First-principles data

We ran LAK on Mg4PdAu3Al2 in C2 (remark: doubtful: it includes the strain energy of another functional's geometry) and found that its energy of mixing from Mg2Pd2Al and Mg2Au2Al in the Immm structure is -11.36 meV/atom.